Ag2 Au4 Zn3 [C2/m] | r2SCAN | average atomic basin volume of silver from Bader analysis: 16.1 Å^3 | average atomic basin volume of gold from Bader analysis: 19.5 Å^3 | average atomic basin volume of zinc from Bader analysis: 12.0 Å^3
NdP5O14 [P21/c] | r2SCAN | average atomic basin volume of neodymium from Bader analysis: 16.1 Å^3 | average atomic basin volume of phosphorus from Bader analysis: 2.9 Å^3 | average atomic basin volume of oxygen from Bader analysis: 16.1 Å^3
Ga1 Ni2 Si3 [C2221] | r2SCAN | average atomic basin volume of nickel from Bader analysis: 12.4 Å^3 | average atomic basin volume of gallium from Bader analysis: 12.3 Å^3 | average atomic basin volume of silicon from Bader analysis: 13.6 Å^3
Ce2 S6 U1 [Immm] | r2SCAN | average atomic basin volume of cerium from Bader analysis: 18.3 Å^3 | average atomic basin volume of uranium from Bader analysis: 18.9 Å^3 | average atomic basin volume of sulfur from Bader analysis: 25.8 Å^3
Ir1 Pd3 Te8 [C2/m] | r2SCAN+rVV10 | average atomic basin volume of palladium from Bader analysis: 18.4 Å^3 | average atomic basin volume of iridium from Bader analysis: 20.1 Å^3 | average atomic basin volume of tellurium from Bader analysis: 27.4 Å^3
Al1 Ge3 La2 Pt4 [P-4m2] | r2SCAN | average atomic basin volume of lanthanum from Bader analysis: 20.9 Å^3 | average atomic basin volume of platinum from Bader analysis: 24.6 Å^3 | average atomic basin volume of aluminum from Bader analysis: 7.4 Å^3 | average atomic basin volume of germanium from Bader analysis: 15.6 Å^3
Nb1 Ru4 Ti5 [P4/mmm] | r2SCAN | average atomic basin volume of titanium from Bader analysis: 9.7 Å^3 | average atomic basin volume of niobium from Bader analysis: 21.2 Å^3 | average atomic basin volume of ruthenium from Bader analysis: 20.1 Å^3
Cl8 Mn1 Rb6 [Fm-3m] | r2SCAN+U+rVV10 | average atomic basin volume of rubidium from Bader analysis: 28.1 Å^3 | average atomic basin volume of manganese from Bader analysis: 11.9 Å^3 | average atomic basin volume of chlorine from Bader analysis: 35.8 Å^3